Calculated properties

Task: estimate the rev-vdW-DF2 result for Mo/N-terminated β-Mo2N(001) with adsorbed Mo(NH2)I2 (remark: the program warned about an electronic state).
Answer: shortest Mo–N bond length between adsorbate and surface 2.10 angstrom, nearest-neighbor distance from adsorbate Mo to surface Mo 2.24 angstrom, shortest I–Mo bond length between adsorbate and surface 2.91 angstrom, shortest N–Mo bond length between adsorbate and surface 2.15 angstrom, longest molybdenum-iodine bond length in the adsorbate 3.00 angstrom and intra-adsorbate Mo–N bond length 2.16 angstrom